Within HSE06 hybrid DFT, tetragonal Rh₂AgIn (P4/mmm) (lattice fixed to that of Rh₂ZnIn) is found to have a density of states within about 0.2 eV of the Fermi energy of 0.486 states/eV per atom and a Fermi-surface average of v_F of 6.386 10⁵ m/s.